Calculated properties

| Crystal | Space group | Case | Method | Remark | ¹⁸¹Ta anisotropic hyperfine parameter b (A∥ = a + 2b) [MHz] |
|---|---|---|---|---|---|
| monoclinic HfO2 | P21/c | Si on Hf's site next to Ta on Hf's site, charge 0, spin 1/2, about C1 symmetry, nucleus: Ta with 7 O at 1.97 to 2.24 Å, part of the defect, 4.0 Å from the atom with the most spin | HSE06 hybrid DFT | transition-metal guests' couplings missed their lab check; the isotropic part lacks core polarization; in a test radical the isotropic part was over 25% off the all-electron value | 1.18 |
| HfZrO4 | Pc | Ta_Hf–H_i, polar orthorhombic phase, Hf and Zr in alternate (001) planes, charge -1, spin 1/2, about C1 symmetry, nucleus: Ta with 1 H at 1.82 Å and 7 O at 2.01 to 2.75 Å, part of the defect and with the most spin | r²SCAN on HSE06 geometries | transition-metal guests' couplings missed their lab check; the orbital term is left out, and may be large; the isotropic part lacks core polarization; in a test radical the isotropic part was over 25% off the all-electron value | 40.9 |
| 4H-SiC | - | Ta_Si defect, 4H polytype, charge -1, spin 1, on the quasi-cubic site of Si, about C3v symmetry, nucleus: Ta with 5 C at 2.07 to 2.77 Å, part of the defect and with the most spin | r²SCAN on HSE06 geometries | transition-metal guests' couplings missed their lab check; the orbital term is left out, and may be large; the isotropic part lacks core polarization; in a test radical the isotropic part was over 25% off the all-electron value | 11.1 |